First-principles data

We ran RPBE//rev-vdW-DF2 on the surface reaction Ru(C₂H₅)Cl(CO)₃(ads) + H(ads) → RuCl(CO)₃(ads) + C₂H₆(ads) on Ru(0001) (remark: a ligand is bound by another atom than usual) and found that its Ea relative to separately adsorbed reactants is 1.08 eV. When BCl* + H* → HCl* + B* on Rh(211) is calculated with r2SCAN+rVV10//rev-vdW-DF2 (remark: the same calculation in rev-vdW-DF2 missed its lab check; freeing the products takes more than this barrier; probably too high; only an estimate, as no saddle converged; the slab's lower magnetic state isn't used; a reactant or product has no intact minimum), the Ea relative to separately adsorbed reactants is 1.23 eV. We ran RPBE//rev-vdW-DF2 on the surface step NH₃* + O* ⟶ NH₂* + OH* on Al₃Ti(110) terminated by Al (remark: the barrier may be too low, as DFT didn't follow the whole path) and found that its Ea relative to separately adsorbed reactants is 0.99 eV. We ran rev-vdW-DF2 on the reaction Cu(hfac)(cod)* + H* → Cu(cod)* + Hhfac* on Cu(111) (Hhfac: hexafluoroacetylacetone (enol), cod: 1,5-cyclooctadiene, hfac: hexafluoroacetylacetonate) (remark: this method missed its lab check; DFT didn't follow the whole path) and found that its Ea relative to separately adsorbed reactants is 0.64 eV. We ran optB88-vdW//rev-vdW-DF2 on cyclo[CCHCH(O)CH₂CH₂CH](ads) + O(ads) → cyclo[CCCH₂CH₂CH(O)CH](ads) + OH(ads) on W(110) (remark: the same calculation in rev-vdW-DF2 missed its lab check) and found that its Ea relative to separately adsorbed reactants is 1.17 eV. When the surface reaction CCHCHCHC(ads) + O(ads) → CCHCCHC(ads) + OH(ads) on Co(0001) is calculated with r2SCAN+rVV10//rev-vdW-DF2 (remark: the same calculation in rev-vdW-DF2 missed its lab check; its magnetic state may differ from rev-vdW-DF2's), the Ea relative to separately adsorbed reactants is 1.86 eV. When the surface step Ta(CH₃)₃Cl₂* + H* ⟶ Ta(CH₃)₂Cl₂* + CH₄* on TaSi₂(10-12) terminated by Si is calculated with rev-vdW-DF2 (remark: this method missed its lab check), the Ea relative to separately adsorbed reactants is 0.83 eV. We ran r2SCAN+rVV10//rev-vdW-DF2 on the reaction RhCl(PF3)2* + AlI3* → Rh(PF3)2* + AlClI3* on Al/Rh-terminated RhAl(110) (remark: the same calculation in rev-vdW-DF2 missed its lab check; only an estimate, as no saddle converged; further bonds break past the saddle) and found that its Ea relative to separately adsorbed reactants is 0.33 eV. We ran optB88-vdW//rev-vdW-DF2 on the reaction Ni(dmap)2* + H* → Ni(dmap)* + Hdmap* on Al/Ni-terminated NiAl(110) (Hdmap: 1-dimethylamino-2-propanol, dmap: 1-dimethylamino-2-propoxide) (remark: the same calculation in rev-vdW-DF2 missed its lab check; a lower path, on which other bonds change too, may exist; only an estimate, as no saddle converged) and found that its Ea relative to separately adsorbed reactants is 0.57 eV. When the surface reaction MoOCl₃(ads) + B(ads) → MoOCl₂(ads) + BCl(ads) on Mo(110) is calculated with rev-vdW-DF2 (remark: this method missed its lab check; only an estimate, as no saddle converged), the Ea relative to separately adsorbed reactants is 1.13 eV. We ran optB88-vdW//rev-vdW-DF2 on the reaction IrCp(CO)2* + O* → IrCp(CO)* + CO2* on Ir(111) (remark: the same calculation in rev-vdW-DF2 missed its lab check; only an estimate, as no saddle converged) and found that its Ea relative to separately adsorbed reactants is 0.76 eV. We ran r2SCAN+rVV10//rev-vdW-DF2 on Al(CH₃CH(CH₂)CH₃)3(ad) + IrCl(CO)₃(ad) → Al(CH₃CH(CH₂)CH₃)3Cl(ad) + Ir(CO)₃(ad) on IrAl(110) (Al/Ir-terminated) (remark: the same calculation in rev-vdW-DF2 missed its lab check; only an estimate, as no saddle converged) and found that its Ea relative to separately adsorbed reactants is 0.30 eV. When the surface step NH₂* + O* ⟶ NH* + OH* on Al₃Ta(110) terminated by Al is calculated with optB88-vdW//rev-vdW-DF2 (remark: the same calculation in rev-vdW-DF2 missed its lab check), the Ea relative to separately adsorbed reactants is 1.09 eV. When the surface reaction Co(TMEDA)Cl₂(ads) + AlI₂(ads) → Co(TMEDA)Cl(ads) + AlClI₂(ads) on CoAl(110) with Al/Co termination (tmeda: tetramethylethylenediamine) is calculated with optB88-vdW//rev-vdW-DF2 (remark: the same calculation in rev-vdW-DF2 missed its lab check; a bond is so stretched that an adsorbate may be little more than its pieces; the barrier may be far too high, as the path may not begin at the reactant's lowest pose; further bonds break past the saddle), the Ea relative to separately adsorbed reactants is 0.82 eV. When SiH₄* + F* → SiH₃* + HF* on the Si-terminated IrSi(011) surface (b < a < c) is calculated with RPBE//rev-vdW-DF2, the Ea relative to separately adsorbed reactants is 1.79 eV. When the step in which adsorbed WOF₄ and adsorbed SiH₃ react to give adsorbed WOF₃ and adsorbed SiH₃F on Si-terminated tetragonal WSi₂(112) is calculated with rev-vdW-DF2 (remark: this method missed its lab check; the path may rise further; only an estimate, as no saddle converged), the Ea relative to separately adsorbed reactants is 0.18 eV. When the reaction AlH(CH3)2I* + Cu* → Al(CH3)2I* + CuH* on Al-terminated θ-CuAl2(001) is calculated with rev-vdW-DF2 (remark: this method missed its lab check; the surface itself rearranges; only an estimate, as no saddle converged), the Ea relative to separately adsorbed reactants is 0.78 eV. We ran RPBE//rev-vdW-DF2 on the reaction NH2* + NH* → NH3* + N* on Hf/N-terminated HfN(100) (remark: the program warned about an electronic state; the top lies below the separated reactants or products) and found that its Ea relative to separately adsorbed reactants is 1.29 eV. When the reaction Nb(Cp)* + H* → Nb* + CpH* on Si-terminated NbSi2(10-12) is calculated with RPBE//rev-vdW-DF2 (remark: the saddle has no imaginary mode on a rigid slab; the saddle is only one stage's, and another may be higher; the barrier may be too low, as DFT didn't follow the whole path; DFT didn't follow the whole path), the Ea relative to separately adsorbed reactants is 4.05 eV. We ran optB88-vdW//rev-vdW-DF2 on the surface reaction TaNI₃(ads) + H(ads) → TaNI₂(ads) + HI(ads) on N-terminated ε-TaN(10-11) (remark: the same calculation in rev-vdW-DF2 missed its lab check; the barrier may be too low, as DFT didn't follow the whole path; the saddle is mainly another motion than the bond's breaking) and found that its Ea relative to separately adsorbed reactants is 2.54 eV. We ran RPBE//rev-vdW-DF2 on the reaction TiI4* + Si* → TiI3* + SiI* on Si/Ti-terminated C54-TiSi2(131) (axes a < b < c) (remark: close to its periodic image, so may depend on the cell's size) and found that its Ea relative to separately adsorbed reactants is 1.06 eV. When the reaction Sc(MeCp)3* + H* → Sc(MeCp)2* + MeCpH* on Al/Sc-terminated Al3Sc(111) (MeCpH: 1-methylcyclopentadiene) is calculated with r2SCAN+rVV10//rev-vdW-DF2 (remark: the same calculation in rev-vdW-DF2 missed its lab check; the saddle is only one stage's, and another may be higher; DFT didn't follow the whole path), the Ea relative to separately adsorbed reactants is 1.41 eV. We ran RPBE//rev-vdW-DF2 on the step in which adsorbed Al(CH₃)₃ and adsorbed RuF₅ react to give adsorbed Al(CH₃)₃F and adsorbed RuF₄ on Al-terminated RuAl(100) (remark: a lower minimum lies just before the saddle; DFT didn't follow the whole path) and found that its Ea relative to separately adsorbed reactants is 0.25 eV. When the surface step Si₃H₈* + F* ⟶ SiH₃SiH₂SiH₂* + HF* on Mo₃Si(110) terminated by Si is calculated with rev-vdW-DF2 (remark: this method missed its lab check), the Ea relative to separately adsorbed reactants is 1.60 eV.